First-principles data

Compound	Space group	System	Functional	Static permittivity, as AMSET was given it	Polar phonon's effective energy [meV]
trigonal ordered CdSe0.8S0.2	P3m1	-	phonons at Γ and the response to a field (r²SCAN+rVV10)	9.5	28
rhombohedral As8Ba3Ce3KPa	R-3m	temperature: 600, bands: hse06, carriers: holes, doping: 19	phonons at Γ and the response to a field (r²SCAN)	27.1	24
rock-salt BaSe	Fm-3m	temperature: 300, bands: hse06, carriers: holes, doping: 19	phonons at Γ and the response to a field (r²SCAN+rVV10)	11.9	22
monoclinic S2TeZn3	Cc	-	phonons at Γ and the response to a field (r²SCAN)	9.6	36
monoclinic RbRh5S8	C2/m	temperature: 600, bands: hse06, carriers: holes, doping: 19	phonons at Γ and the response to a field (r²SCAN)	20.7	10
rhombohedral GeTe3Tl3	R-3	temperature: 600, bands: hse06, carriers: holes, doping: 19	phonons at Γ and the response to a field (r²SCAN+rVV10)	26.7	10
orthorhombic AsHgP	C222_1	temperature: 600, bands: hse06, carriers: holes, doping: 19	phonons at Γ and the response to a field (r²SCAN+rVV10)	18.0	10
rhombohedral Bi2Nb3Te5	R3m	-	phonons at Γ and the response to a field (r²SCAN+rVV10)	27.7	19
Au2SbAsTe2	P21	-	phonons at Γ and the response to a field (r²SCAN+rVV10)	21.7	12
orthorhombic Se4Sn2Zr	Pbam	-	phonons at Γ and the response to a field (r²SCAN+rVV10)	24.7	19
tetragonal barium triselenide	P-42_1m	temperature: 600, bands: hse06, carriers: electrons, doping: 19	phonons at Γ and the response to a field (r²SCAN+rVV10)	13.3	16
rhombohedral thallium bismuth diselenide	R-3m	temperature: 600, bands: hse06, carriers: electrons, doping: 19	phonons at Γ and the response to a field (r²SCAN+rVV10)	84.9	17